First-principles data

Q: What does LDA give for the (100) surface of In2Te [Cmcm] (4.3 Å film) (remark: doubtful)?
A: The electronic density of states near the Fermi level (within about 0.2 eV) is 0.331 states/eV per atom.

Q: What does LDA give for orthorhombic NaO(010) surface [Immm] (film thickness 9.7 Å)?
A: The conduction band minimum below the vacuum level is 2.50 eV.

Task: estimate the LDA result for cubic PbF₃ [Fm3̄m].
Answer: effective mass of electrons 0.35 m₀

Q: What does HSE give for the (11-20) surface of Na2CdSTe [P3m1] (11.4 Å film)?
A: The average nearest-neighbor distance is 2.679 Å, the slab thickness between the outermost nuclei is 9.775 Å and the minimum atomic pair distance r_min is 2.443 Å.

Q: What does HSE give for sulfur-site arsenic (site 7 of 7) in rhombohedral Zn₆MgS₇ [R3m] (1 of 21 replaced)?
A: The calculated maximum bandgap in the neighbourhood of the Fermi energy is 1.431 eV, the net μ_spin per cell is 1 μ_B and the largest on-site spin moment is 0.350 μ_B.

Q: What does HSE give for neutral antisite titanium on the ruthenium sublattice (next to 2 Al and 6 Ti) in orthorhombic AlRu₆Ti₅ [Immm] (periodic cell with 24 atoms) (remark: doubtful: the average over energy may be far from the value at the Fermi level itself, and can even change the other way)?
A: The electronic density of states near the Fermi level (within about 0.4 eV) is 0.298 states/eV per atom.

Q: What does r²SCAN give for tetragonal PtCo₂Ir(100) surface [P4/nmm] (film thickness 5.6 Å)?
A: The electronic density of states near the Fermi level (within about 0.2 eV) is 0.935 states/eV per atom, the spin polarisation of the electronic states near the Fermi level is -27.31 % and the largest on-site spin moment is 2.159 μ_B.

Task: estimate the r2SCAN+rVV10 result for triclinic H₄MnPO₅F [P1̄].
Answer: a-axis lattice constant 5.429 Å, b-axis length 5.652 Å and length of lattice vector c 7.881 Å

Task: estimate the GW (G0W0 from r2SCAN) result for tetragonal MgC₂ [P4₂/mnm].
Answer: calculated smallest direct gap 4.921 eV

Task: estimate the r²SCAN result for C14 LuMg₂(101̄0) surface [P6₃/mmc] (film thickness 10.2 Å).
Answer: electronic density of states near the Fermi level (within about 0.2 eV) 0.857 states/eV per atom

Task: estimate the HSE result for oxygen-site phosphorus (2-fold site) in monoclinic InNaGe₂O₆ [C2/c] (1 of 24 replaced).
Answer: a-axis lattice constant 10.32 Å, b-axis length 9.284 Å, length of lattice vector c 5.704 Å, doped-site bond distance d_avg, averaged over the 2 nearest neighbours 2.240 Å and change in cell volume per atom 2.412 %

Q: What does BEEF-vdW give for the (100) surface of Pt3Au2Cu4 [C2/m] (8.0 Å film)?
A: The calculated band gap is 0.00 eV.

Q: What does HSE give for a neutral Pd vacancy (4-fold site) in Pd3ZnO6 [Cmmm] (40-atom cell) (remark: doubtful)?
A: The calculated maximum bandgap in the neighbourhood of the Fermi energy is 0.557 eV.

Task: estimate the PET-MAD-S 1.6 (machine-learned potential) result for tetragonal AuRbS₂ [P4/mbm].
Answer: cell volume per atom 26.8 Å^3/atom

Task: estimate the SevenNet-l3i5 (machine-learned potential) result for trigonal Cu₂Rh [P3̄m1].
Answer: cell volume per atom 12.9 Å^3/atom

Task: estimate the LDA result for S substituting for Se (5-fold site) in CaY6Se8 [Fm-3m] (12.5% S).
Answer: electronic density of states near the Fermi level (within about 0.4 eV) 0.278 states/eV per atom

Q: What does r²SCAN give for oxygen-site fluorine (next to 2 Ti) in orthorhombic ordered PbZr₀.₅Ti₀.₅O₃ [Pmm2] (x_F = 16.7%) (remark: doubtful: the cells may differ in a second way, such as a distortion that only some of them made, so their differences needn't come from the stated change)?
A: The doped-site bond distance d_avg, averaged over the 2 nearest neighbours is 2.118 Å.

Q: What does r²SCAN give for tetragonal Pd₃PtNi₄Ge₂Ti₂ [I4mm]?
A: The cell volume per atom is 13.9 Å^3/atom.

Q: What does MVS give for a two-dimensional (2D) nanosheet of monoclinic ordered WSe₀.₅Te₁.₅ [Cm] (1L nanosheet) (remark: doubtful)?
A: The conduction band minimum below the vacuum level is 3.60 eV.

Q: What does rev-vdW-DF2 give for orthorhombic Zr₂HfN(100) surface [Cmc2₁] (film thickness 6.4 Å)?
A: The workfunction is 3.37 eV.

Task: estimate the r²SCAN result for the (001) surface of HfMoGe [Pnma] (8.3 Å film).
Answer: electronic density of states near the Fermi level (within about 0.2 eV) 0.580 states/eV per atom

Task: estimate the PET-OMat-S (machine-learned potential) result for orthorhombic AlNiRhY₂ [Imm2].
Answer: incompressibility 96 GPa

Task: estimate the r²SCAN result for Al substituting for Zn (next to 2 Ga and 1 Zn) in Ba3Zn4Ga2 [C2/m] (1 in 12) (remark: doubtful: the cells may differ in a second way, such as a distortion that only some of them made, so their differences needn't come from the stated change).
Answer: electronic density of states near the Fermi level (within about 0.4 eV) 0.827 states/eV per atom

Task: estimate the PET-OMat-S (machine-learned potential) result for a neutral iron vacancy defect in cubic FeMn₇ [Fm3̄m] (32-atom host supercell, Mn-rich regime).
Answer: E_f 2.41 eV